Relaxed structures from a DFT study of interstitial F near the interface of amorphous Al2O3 on amorphous InGaZn4O7

They can include metastable forms and reference structures, such as a clean host or a free molecule. Learned potentials proposed many of the starting structures, and made any amorphous part.

A periodic cell (Al52FGa11In11O155Zn44, charge -1), relaxed in r2SCAN:
274
Lattice="11 0 0 0 11 0 0 0 25.5228" pbc="T T T"
Al 3.603 1.301 0.032
Zn 0.532 1.299 0.148
Zn 3.546 4.313 0.135
O 5.478 3.827 0.203
Zn 2.344 6.78 0.174
O 8.541 7.73 0.199
Al 10.627 4.58 0.363
Zn 5.059 8.623 0.369
Ga 6.64 0.472 0.51
Zn 10.503 7.852 0.53
O 6.983 9.7 0.586
In 7.52 5.804 0.666
O 3.167 8.74 0.77
Zn 8.612 2.278 1.417
O 5.971 7.186 1.439
O 2.965 5.576 1.479
O 3.939 1.814 1.703
O 10.426 1.532 1.822
O 6.87 1.331 2.126
O 7.747 3.949 2.067
In 7.714 8.434 2.132
O 10.806 4.467 2.157
O 0.78 7.582 2.158
In 5.693 3.155 2.288
Zn 4.434 6.507 2.402
Zn 1.311 5.718 2.568
O 8.626 6.578 2.596
Zn 2.312 8.826 2.582
Zn 10.704 10.867 2.771
O 9.51 9.354 2.964
O 1.662 10.632 3.035
Ga 3.034 0.918 3.053
Zn 0.319 2.76 3.155
O 4.857 4.854 3.329
In 8.925 4.791 3.639
Zn 10.435 7.676 3.591
O 3.764 7.899 3.629
O 6.929 9.572 3.668
O 2.147 2.405 3.803
O 4.387 10.961 3.839
Zn 6.298 0.599 3.854
O 5.483 2.487 4.387
O 1.929 5.454 4.441
Zn 5.231 8.95 4.439
Ga 8.639 10.015 4.604
O 10.194 3.346 4.713
In 3.403 3.834 4.667
O 10.284 0.159 4.783
Zn 5.732 5.731 4.833
O 0.902 8.367 4.893
O 9.926 6.286 5.053
Zn 2.581 7.291 5.083
Zn 1.038 10.317 5.152
O 7.551 4.987 5.283
O 7.671 0.441 5.356
O 6.348 7.363 5.57
Zn 4.292 0.514 5.712
In 0.366 4.817 5.748
O 8.916 8.635 5.796
Zn 9.444 1.577 5.905
Ga 8.124 6.849 5.911
O 4.637 4.642 6.097
O 2.432 0.218 6.17
In 6.451 3.224 6.179
O 5.077 9.754 6.208
O 1.836 3.575 6.64
In 10.738 7.959 6.641
O 3.27 7.725 6.83
Zn 6.653 10.798 6.911
O 5.402 1.456 7.034
Zn 1.537 1.643 7.007
O 8.212 2.465 7.146
Zn 5.352 8.145 7.238
O 0.585 6.159 7.423
Zn 2.815 9.593 7.418
O 0.787 9.471 7.528
O 10.721 1.491 7.582
O 8.75 6.895 7.733
Zn 4.689 5.116 7.976
O 6.261 4.041 8.207
Zn 2.355 6.792 8.22
O 6.77 9.625 8.434
Zn 9.726 2.875 8.54
Ga 1.992 3.834 8.504
O 5.604 6.758 8.534
Zn 4.261 1.191 8.581
Zn 0.066 10.861 8.634
Zn 7.022 2.358 8.79
Zn 7.308 5.629 8.85
O 2.574 2.111 8.85
Zn 10.258 5.727 8.935
O 3.862 10.306 8.915
O 3.122 5.127 9.113
In 8.359 8.515 9.155
O 8.805 4.48 9.336
O 0.41 4.012 9.397
O 9.524 10.158 9.676
O 2.402 7.726 9.848
O 5.719 1.405 9.929
O 8.586 2.06 10.08
Zn 5.709 10.239 10.076
O 10.451 7.166 10.22
O 1.181 10.988 10.251
O 7.535 7.081 10.416
Zn 5.523 7.286 10.391
In 2.86 9.62 10.685
Ga 8.566 0.38 10.811
In 2.174 1.712 10.954
Ga 1.096 7.272 11.028
Ga 8.447 3.708 11.107
Zn 3.48 5.122 11.228
O 4.779 8.853 11.24
O 6.626 3.929 11.342
O 7.193 10.358 11.344
Ga 5.427 2.504 11.375
O 3.719 3.2 11.417
Zn 0.419 4.434 11.363
Zn 10.793 9.991 11.382
Zn 8.99 6.967 11.72
O 3.521 0.334 11.791
O 9.619 4.986 11.829
O 4.953 6.155 11.943
O 1.718 5.792 12.039
O 1.206 8.823 12.004
O 0.734 2.685 12.102
O 9.785 0.428 12.174
O 9.41 8.669 12.606
Zn 6.491 5.333 12.772
O 8.507 2.699 12.891
Zn 4.755 7.867 12.982
Zn 7.741 9.582 13.029
O 5.679 1.653 13.107
Ga 10.216 1.991 13.077
Al 4.146 0.582 13.395
O 8.018 6.273 13.617
Zn 0.017 8.609 13.656
Zn 9.7 5.363 13.795
O 3.037 7.584 13.876
Al 2.057 6.109 14.026
Ga 7.152 2.444 14.11
Zn 1.599 2.79 14.085
Zn 4.386 3.276 14.145
O 6.336 8.35 14.095
O 3.21 1.743 14.216
O 2.832 4.494 14.21
O 0.281 6.742 14.245
O 10.679 3.873 14.343
O 6.229 4.102 14.325
O 4.232 10.052 14.327
O 0.226 1.328 14.387
O 7.218 10.631 14.605
O 1.239 9.677 14.732
Al 2.858 8.989 14.925
Al 7.56 7.354 14.977
Al 5.767 9.812 15.27
Al 0.366 0.031 15.477
O 7.847 1.88 15.742
O 8.998 7.931 15.834
O 9.729 10.483 15.948
Al 8.102 0.162 16.004
O 1.883 6.028 15.994
Al 10.879 3.914 16.068
Al 5.947 4.81 16.072
O 4.386 5.727 16.055
Al 0.296 6.797 16.073
O 1.583 3.294 16.179
O 4.734 3.284 16.223
Al 3.038 4.46 16.163
O 6.831 6.42 16.249
O 5.421 0.264 16.548
O 10.176 5.539 16.585
O 3.178 8.529 16.577
O 6.191 8.887 16.714
O 7.491 4.209 16.891
O 1.004 0.499 16.954
O 0.383 8.292 17.042
Al 9.755 9.02 16.958
O 9.922 2.996 17.122
Al 4.998 1.857 17.267
Al 1.688 1.977 17.387
Al 8.121 2.613 17.408
Al 8.609 5.427 17.518
Al 3.515 6.498 17.459
O 7.728 10.856 17.723
O 3.342 1.599 17.839
Al 6.423 7.477 17.829
Al 1.984 8.817 17.856
O 3.08 4.728 17.96
Al 6.011 10.246 17.981
O 6.428 2.377 18.324
O 5.023 6.58 18.491
O 7.836 6.64 18.57
O 2.407 7.274 18.615
O 9.524 9.398 18.677
O 8.989 1.785 18.846
O 1.089 2.896 18.766
O 2.229 10.199 18.9
Al 10.282 3.05 19.033
O 9.195 4.545 19.04
O 5.998 8.846 19.127
Al 8.941 0.078 19.209
O 5.035 0.198 19.281
Al 3.287 0.75 19.432
Al 2.485 4.035 19.462
Al 6.688 3.005 19.987
O 6.546 4.756 20.049
O 1.16 5.234 20.046
Al 5.197 5.857 20.099
Al 10.011 8.47 20.075
O 3.416 2.608 20.185
Al 8.245 5.6 20.154
O 0.738 8.412 20.195
O 10.66 0.193 20.325
Al 1.963 6.944 20.309
Al 1.193 10.146 20.438
O 9.454 6.908 20.487
O 7.733 10.905 20.545
Al 5.005 8.604 20.572
O 3.627 5.34 20.656
Al 6.032 0.313 20.798
F 8.102 2.962 20.915
O 10.674 2.967 20.876
O 2.413 0.331 20.959
O 3.29 8.242 20.979
O 5.749 2.027 21.121
O 5.804 7.125 21.218
Al 0.566 4.359 21.44
O 9.38 9.131 21.598
O 5.259 9.973 21.647
Al 10.749 1.402 21.695
Al 4.157 2.554 21.815
O 8.321 5.573 22.043
O 1.803 6.565 22.126
O 2.113 3.783 22.173
Al 8.992 7.304 22.184
Al 8.389 10.501 22.215
Al 3.26 5.268 22.531
O 0.874 10.041 22.488
O 9.252 1.105 22.58
Al 2.293 0.274 22.712
Al 2.94 8.024 22.742
O 4.66 3.996 22.834
O 3.92 1.119 22.887
O 6.823 0.306 23.017
O 1.022 1.596 23.037
O 10.722 4.805 22.961
Al 5.935 7.178 23.097
O 7.598 7.872 23.058
O 4.165 6.783 23.188
Al 8.884 4.578 23.339
O 10.39 7.492 23.286
Al 5.043 10.552 23.384
O 7.5 3.366 23.478
Al 10.586 9.286 23.487
O 3.243 9.776 23.51
Al 7.885 1.651 23.555
Al 0.742 6.338 23.643
Al 1.592 3.249 23.834
O 8.934 9.914 23.897
Al 5.971 4.165 24.024
O 5.724 8.845 24.094
O 2.271 5.115 24.178
O 6.452 5.835 24.246
O 1.863 7.843 24.192
Al 7.673 8.855 24.563
O 2.942 2.713 24.845
Al 2.084 9.499 25.025
O 5.035 0.357 25.119
O 0.332 3.157 25.143
O 9.032 4.745 25.13
O 0.26 9.492 25.195
O 8.02 1.439 25.287
O 0.314 6.131 25.441
O 2.158 0.265 25.473

A periodic cell (Al52FGa11In11O155Zn44, net moment 1 μB), relaxed in r2SCAN:
274
Lattice="11 0 0 0 11 0 0 0 25.5228" pbc="T T T"
O 2.165 0.321 0.025
Al 3.609 1.348 0.054
Zn 3.565 4.399 0.051
Zn 0.544 1.324 0.231
O 5.527 3.936 0.185
O 8.547 7.753 0.178
Zn 5.074 8.629 0.345
Al 10.674 4.56 0.359
Zn 2.244 6.964 0.372
Ga 6.61 0.488 0.523
Zn 10.501 7.886 0.472
O 6.964 9.715 0.573
In 7.532 5.808 0.658
O 3.199 8.837 0.783
O 2.981 5.602 1.448
O 5.986 7.2 1.413
Zn 8.603 2.278 1.45
O 3.962 1.86 1.709
O 10.411 1.544 1.852
O 6.852 1.35 2.128
O 7.755 3.958 2.077
O 10.845 4.456 2.149
O 0.86 7.597 2.102
In 7.728 8.441 2.121
In 5.694 3.194 2.283
Zn 4.453 6.517 2.386
Zn 1.343 5.693 2.582
O 8.655 6.58 2.556
Zn 2.358 8.891 2.629
Zn 10.723 10.875 2.805
O 9.53 9.35 2.953
O 1.671 10.671 3.043
Ga 3.046 0.945 3.057
Zn 0.327 2.765 3.18
O 4.864 4.877 3.33
Zn 10.482 7.682 3.544
In 8.937 4.81 3.639
O 3.789 7.905 3.624
O 6.945 9.578 3.654
O 2.159 2.429 3.802
O 4.4 10.973 3.822
Zn 6.305 0.615 3.858
O 5.475 2.507 4.392
O 1.945 5.46 4.446
Zn 5.252 8.958 4.444
Ga 8.642 10.011 4.601
O 10.196 3.36 4.717
In 3.421 3.841 4.676
O 10.28 0.157 4.793
Zn 5.734 5.754 4.836
O 0.922 8.371 4.853
O 9.949 6.3 5.028
Zn 2.602 7.295 5.078
Zn 1.018 10.318 5.234
O 7.56 5.013 5.278
O 7.667 0.437 5.353
O 6.354 7.386 5.568
Zn 4.31 0.544 5.695
In 0.376 4.823 5.75
O 8.922 8.637 5.798
Zn 9.439 1.577 5.908
Ga 8.129 6.858 5.909
O 4.647 4.663 6.1
O 2.457 0.254 6.167
In 6.455 3.243 6.178
O 5.059 9.765 6.209
O 1.851 3.585 6.645
In 10.753 7.952 6.608
O 3.275 7.726 6.828
Zn 6.65 10.799 6.911
O 5.413 1.464 7.04
Zn 1.539 1.657 7.011
O 8.211 2.473 7.136
Zn 5.37 8.155 7.244
O 0.587 6.17 7.42
O 0.791 9.52 7.429
Zn 2.858 9.607 7.385
O 10.724 1.495 7.578
O 8.752 6.885 7.728
Zn 4.689 5.12 7.981
O 6.257 4.039 8.209
Zn 2.362 6.794 8.217
O 6.766 9.604 8.418
Zn 9.72 2.878 8.528
Ga 1.994 3.838 8.509
O 5.605 6.758 8.533
Zn 4.252 1.191 8.572
Zn 0.072 10.853 8.619
Zn 7.007 2.349 8.778
Zn 7.308 5.625 8.844
O 2.576 2.12 8.876
Zn 10.251 5.731 8.929
O 3.863 10.306 8.915
O 3.124 5.129 9.126
In 8.359 8.5 9.153
O 8.802 4.476 9.333
O 0.405 4.019 9.383
O 9.531 10.144 9.658
O 2.356 7.74 9.836
O 5.709 1.391 9.925
O 8.577 2.049 10.06
Zn 5.698 10.224 10.059
O 10.428 7.162 10.229
O 1.174 10.977 10.244
O 7.533 7.07 10.418
Zn 5.529 7.278 10.391
In 2.85 9.612 10.676
Ga 8.559 0.367 10.778
In 2.162 1.7 10.97
Ga 1.073 7.273 11.035
Ga 8.438 3.689 11.091
Zn 3.474 5.11 11.215
O 4.766 8.84 11.234
O 6.616 3.898 11.338
Zn 0.417 4.414 11.342
O 7.189 10.342 11.318
Ga 5.421 2.47 11.378
Zn 10.787 9.986 11.381
O 3.72 3.188 11.485
Zn 8.983 6.952 11.731
O 3.503 0.313 11.799
O 9.62 4.95 11.825
O 4.944 6.14 11.937
O 1.705 5.78 12.022
O 1.192 8.819 12.024
O 0.717 2.674 12.11
O 9.756 0.411 12.161
O 9.398 8.655 12.632
Zn 6.472 5.297 12.751
O 8.485 2.679 12.89
Zn 4.747 7.852 12.969
Zn 7.752 9.61 13.014
O 5.654 1.622 13.118
Ga 10.197 1.969 13.07
Al 4.122 0.545 13.406
O 8.008 6.225 13.579
Zn 0.009 8.61 13.674
Zn 9.675 5.265 13.78
O 3.016 7.545 13.846
Zn 4.311 3.269 14.049
Al 2.01 6.08 13.986
Ga 7.127 2.426 14.104
Zn 1.567 2.735 14.135
O 6.34 8.364 14.075
O 3.18 1.689 14.242
O 2.757 4.456 14.201
O 0.22 6.696 14.196
O 6.18 4.071 14.32
O 0.218 1.261 14.354
O 10.623 3.775 14.398
O 4.223 10.015 14.354
O 7.233 10.648 14.614
O 1.241 9.64 14.806
Al 7.558 7.326 14.907
Al 2.853 8.925 14.92
Al 5.789 9.8 15.256
Al 0.396 0.035 15.515
O 7.832 1.916 15.755
O 8.948 7.905 15.826
O 1.826 5.995 15.946
Al 8.162 0.206 15.974
Al 5.91 4.804 16.024
O 4.359 5.726 16.04
Al 0.22 6.707 16.011
O 9.757 10.459 15.955
O 4.558 3.264 16.147
Al 10.834 3.797 16.121
Al 2.989 4.481 16.148
O 6.758 6.422 16.154
O 1.565 3.28 16.285
O 5.387 0.247 16.557
O 10.149 5.444 16.582
O 3.107 8.38 16.56
O 6.215 8.91 16.729
O 7.455 4.217 16.903
O 0.977 0.646 16.961
O 0.278 8.163 17.022
Al 9.707 8.988 16.954
Al 4.863 1.836 17.126
O 9.871 2.936 17.246
Al 3.524 6.565 17.421
Al 7.979 2.591 17.497
Al 1.729 2.02 17.563
Al 8.64 5.343 17.553
Al 6.479 7.432 17.699
O 7.766 10.976 17.695
Al 1.843 8.612 17.79
O 3.373 1.403 18.035
O 3.105 4.781 17.951
Al 6.057 10.257 17.973
O 6.177 2.507 18.169
O 7.816 6.588 18.494
O 5.02 6.763 18.475
O 2.371 7.205 18.639
O 9.506 9.438 18.675
O 1.77 10.038 18.752
O 1.137 2.951 18.936
O 4.359 9.65 18.858
O 8.796 1.906 19.052
Al 10.225 3.071 19.1
O 9.17 4.569 19.123
Al 3.2 10.986 19.116
Al 8.945 0.146 19.225
O 6.395 8.891 19.196
F 5.735 0.472 19.364
Al 2.527 4.234 19.503
Al 5.739 3.178 19.729
O 3.958 3.165 20.108
O 6.423 4.801 20.052
O 1.114 5.302 20.077
Al 5.158 6.051 20.096
Al 9.952 8.492 20.078
Al 8.15 5.622 20.15
O 10.647 0.268 20.314
O 0.657 8.334 20.259
Al 1.98 6.979 20.362
Al 4.896 8.805 20.435
O 9.219 7.022 20.472
Al 1.081 10.09 20.47
O 3.551 5.62 20.642
O 7.879 10.851 20.634
O 2.495 0.236 20.739
O 10.533 3.037 20.938
O 3.218 8.358 21.022
Al 6.299 0.471 21.081
O 5.944 2.193 21.194
O 5.758 7.312 21.174
Al 0.569 4.369 21.436
O 5.247 10.128 21.573
Al 10.746 1.453 21.689
O 9.542 9.164 21.691
Al 4.25 2.672 21.841
O 8.365 5.533 22.037
O 2.191 3.775 22.052
O 1.805 6.604 22.174
Al 9.004 7.287 22.214
Al 8.506 10.503 22.269
O 0.924 10.069 22.403
Al 2.36 0.298 22.529
Al 3.266 5.351 22.527
O 9.276 1.165 22.612
O 3.941 1.176 22.744
O 4.692 4.114 22.834
Al 2.938 8.069 22.766
O 6.851 0.373 22.949
O 1.105 1.618 22.897
O 10.778 4.791 22.984
Al 5.932 7.275 23.046
O 7.614 7.945 23.014
O 4.182 6.841 23.188
O 10.407 7.461 23.316
O 7.54 3.393 23.432
Al 8.951 4.58 23.359
Al 10.62 9.276 23.418
Al 5.016 10.58 23.353
O 3.238 9.862 23.497
Al 7.91 1.687 23.593
Al 0.799 6.334 23.686
Al 1.651 3.253 23.78
O 8.964 9.948 23.933
Al 6.025 4.254 24.002
O 2.265 5.083 24.118
O 5.726 8.918 24.05
O 6.511 5.92 24.192
O 1.907 7.876 24.24
Al 7.688 8.883 24.559
O 3.025 2.739 24.773
Al 2.103 9.58 25.029
O 5.04 0.436 25.055
O 0.385 3.139 25.108
O 9.064 4.731 25.142
O 0.281 9.532 25.131
O 7.998 1.454 25.305
O 0.335 6.132 25.456

A periodic cell (Al52FGa11In11O155Zn44, net moment 1 μB), relaxed in r2SCAN:
274
Lattice="11 0 0 0 11 0 0 0 25.5228" pbc="T T T"
Al 3.65 1.359 0.065
Zn 3.6 4.41 0.067
Zn 0.582 1.333 0.238
O 5.553 3.91 0.177
O 8.587 7.749 0.181
Al 10.71 4.584 0.361
Zn 2.262 6.989 0.402
Zn 5.111 8.646 0.387
Ga 6.677 0.508 0.526
Zn 10.539 7.91 0.464
O 7.036 9.737 0.59
In 7.582 5.81 0.675
O 3.232 8.851 0.806
O 6.027 7.199 1.43
Zn 8.645 2.309 1.468
O 3.007 5.61 1.451
O 3.973 1.882 1.722
O 10.447 1.556 1.855
O 6.891 1.369 2.139
O 7.776 3.986 2.082
O 10.87 4.476 2.15
O 0.887 7.607 2.097
In 7.762 8.447 2.131
In 5.717 3.198 2.291
Zn 4.481 6.525 2.396
Zn 1.368 5.704 2.596
O 8.708 6.597 2.571
Zn 2.378 8.904 2.652
Zn 10.746 10.89 2.824
O 9.553 9.363 2.957
O 1.69 10.683 3.028
Ga 3.061 0.954 3.064
Zn 0.349 2.782 3.183
O 4.883 4.879 3.332
Zn 10.495 7.683 3.543
O 3.804 7.904 3.635
In 8.954 4.822 3.659
O 6.957 9.576 3.659
O 2.173 2.434 3.813
O 4.417 10.979 3.822
Zn 6.321 0.616 3.858
O 5.491 2.511 4.396
O 1.96 5.464 4.455
Zn 5.269 8.956 4.457
Ga 8.655 10.013 4.606
O 10.208 3.363 4.715
In 3.434 3.845 4.679
O 10.289 0.161 4.803
Zn 5.741 5.761 4.847
O 0.93 8.366 4.854
O 9.968 6.296 5.047
Zn 2.614 7.298 5.092
O 7.568 5.024 5.286
Zn 1.005 10.305 5.284
O 7.674 0.433 5.359
O 6.356 7.393 5.582
Zn 4.315 0.546 5.694
In 0.389 4.823 5.761
O 8.934 8.631 5.79
Zn 9.44 1.578 5.913
Ga 8.13 6.864 5.927
O 4.654 4.668 6.102
O 2.465 0.255 6.173
In 6.459 3.244 6.184
O 5.045 9.764 6.217
In 10.755 7.934 6.617
O 1.857 3.586 6.65
O 3.275 7.724 6.845
Zn 6.649 10.795 6.91
O 5.414 1.46 7.047
Zn 1.542 1.658 7.013
O 8.207 2.468 7.138
Zn 5.384 8.158 7.264
O 0.589 6.158 7.443
O 0.793 9.523 7.407
Zn 2.877 9.608 7.39
O 10.724 1.495 7.574
O 8.757 6.896 7.738
Zn 4.681 5.116 7.986
O 6.249 4.035 8.209
Zn 2.362 6.798 8.238
O 6.756 9.572 8.397
Zn 9.713 2.873 8.527
Ga 1.987 3.836 8.516
Zn 4.245 1.192 8.576
O 5.586 6.752 8.55
Zn 0.07 10.848 8.606
Zn 6.99 2.344 8.784
O 2.567 2.112 8.868
Zn 7.296 5.62 8.857
Zn 10.242 5.715 8.946
O 3.863 10.3 8.939
O 3.116 5.128 9.129
In 8.353 8.501 9.184
O 8.789 4.463 9.325
O 0.4 3.992 9.399
O 9.535 10.146 9.649
O 5.691 1.389 9.932
O 2.329 7.745 9.855
Zn 5.672 10.206 10.034
O 8.565 2.037 10.056
O 10.404 7.149 10.243
O 1.171 10.968 10.229
O 7.511 7.051 10.415
Zn 5.512 7.27 10.411
In 2.839 9.606 10.706
Ga 8.56 0.36 10.777
In 2.136 1.697 10.96
Ga 8.416 3.658 11.093
Ga 1.046 7.268 11.055
Zn 3.449 5.098 11.221
O 7.185 10.306 11.246
O 6.597 3.888 11.321
O 4.753 8.828 11.273
Ga 5.391 2.471 11.383
Zn 0.415 4.369 11.361
Zn 10.789 10.007 11.38
O 3.685 3.177 11.467
Zn 8.956 6.917 11.727
O 3.45 0.315 11.838
O 9.608 4.9 11.804
O 4.924 6.117 11.95
O 1.687 5.759 12.007
O 1.155 8.82 12.042
O 9.748 0.414 12.166
O 0.712 2.635 12.16
O 9.313 8.65 12.594
Zn 6.447 5.254 12.758
O 8.435 2.629 12.918
Zn 4.688 7.797 12.994
Zn 7.683 9.607 12.97
O 5.601 1.645 13.123
Ga 10.164 1.956 13.141
Al 4.097 0.548 13.431
O 7.992 6.182 13.545
Zn 9.668 5.235 13.744
Zn 10.893 8.598 13.661
O 2.947 7.54 13.853
Al 1.927 6.073 13.984
Zn 1.558 2.663 14.143
Zn 4.31 3.277 14.115
O 0.157 6.665 14.087
O 6.329 8.279 14.121
Ga 7.099 2.361 14.152
O 2.729 4.454 14.205
O 3.198 1.68 14.339
O 6.198 4.06 14.345
O 0.183 1.203 14.415
O 10.56 3.717 14.378
O 4.13 9.992 14.351
O 7.042 10.665 14.472
Al 7.64 7.284 14.889
Al 2.731 8.93 14.903
O 1.087 9.59 14.863
Al 5.697 9.66 15.2
O 9.235 7.732 15.622
Al 0.211 10.979 15.607
O 7.753 1.784 15.833
O 1.656 6.013 15.89
Al 10.994 6.829 15.939
Al 7.841 0.002 16.002
Al 5.885 4.816 16.045
O 4.316 5.754 16.006
O 9.54 10.466 16.027
Al 10.802 3.847 16.092
Al 2.888 4.544 16.11
O 1.516 3.27 16.238
O 4.639 3.292 16.19
O 6.814 6.456 16.189
O 5.562 0.213 16.531
O 10.079 5.439 16.56
O 2.97 8.388 16.57
O 5.23 8.726 16.733
O 7.405 9.183 16.783
O 7.408 4.188 16.949
Al 9.413 8.939 16.965
O 0.856 0.554 17.063
Al 4.92 1.814 17.104
O 0.14 8.203 17.149
O 9.871 2.952 17.226
Al 1.653 1.987 17.473
Al 8.024 2.575 17.487
Al 3.564 6.545 17.454
Al 8.596 5.34 17.555
Al 6.449 7.484 17.736
O 3.33 1.49 17.873
O 3.031 4.797 17.9
Al 1.734 8.623 17.896
Al 5.967 10.105 17.932
F 7.617 0.191 17.953
O 6.222 2.356 18.234
O 5.08 6.543 18.458
O 7.828 6.61 18.518
O 2.448 7.228 18.655
O 9.43 9.536 18.712
O 2.173 10.042 18.833
O 1.148 2.93 18.892
O 8.886 1.892 19.053
Al 10.262 3.095 19.085
O 9.197 4.575 19.119
O 6.11 8.788 19.107
Al 3.308 0.325 19.216
O 5.066 0.052 19.273
Al 9.095 0.192 19.416
Al 2.515 4.186 19.44
Al 5.766 3.125 19.727
Al 9.997 8.537 20.044
O 3.958 3.137 20.069
O 6.496 4.706 20.078
O 1.17 5.284 20.085
Al 5.23 5.942 20.104
O 0.732 8.417 20.12
Al 8.209 5.645 20.153
O 10.733 0.279 20.337
Al 2.074 6.951 20.355
O 9.326 7.033 20.459
Al 1.222 10.134 20.459
Al 5.099 8.649 20.581
O 7.797 10.88 20.613
O 3.602 5.606 20.652
Al 6.11 0.344 20.78
O 2.497 0.417 20.797
O 10.591 3.031 20.938
O 3.354 8.359 20.991
O 5.885 2.047 21.122
O 5.897 7.164 21.213
Al 0.622 4.356 21.447
Al 10.786 1.462 21.729
O 9.548 9.218 21.652
O 5.363 10.008 21.66
Al 4.234 2.647 21.835
O 8.423 5.56 22.03
O 2.246 3.741 22.063
O 1.865 6.651 22.153
Al 9.058 7.315 22.193
Al 8.419 10.499 22.283
O 1.009 10.046 22.376
Al 3.328 5.345 22.525
Al 2.4 0.315 22.598
O 9.274 1.149 22.57
O 3.992 1.163 22.786
O 4.752 4.09 22.802
Al 3.014 8.085 22.769
O 1.115 1.613 22.964
O 10.83 4.802 22.981
O 7.667 7.957 23.017
O 6.884 0.323 23.088
Al 6.01 7.23 23.104
O 4.246 6.837 23.176
O 10.473 7.495 23.272
O 7.582 3.387 23.403
Al 8.986 4.592 23.353
Al 10.656 9.309 23.391
Al 5.123 10.592 23.399
O 3.306 9.854 23.505
Al 7.936 1.675 23.599
Al 0.856 6.364 23.676
Al 1.688 3.27 23.805
O 9.013 9.945 23.926
Al 6.066 4.222 24.002
O 2.312 5.096 24.097
O 5.786 8.872 24.107
O 6.575 5.883 24.208
O 1.978 7.871 24.243
Al 7.734 8.896 24.576
O 3.072 2.753 24.777
Al 2.157 9.578 25.031
O 5.075 0.42 25.111
O 0.436 3.162 25.132
O 9.103 4.735 25.136
O 0.334 9.537 25.104
O 8.059 1.498 25.321
O 0.369 6.152 25.438
O 2.205 0.333 25.513
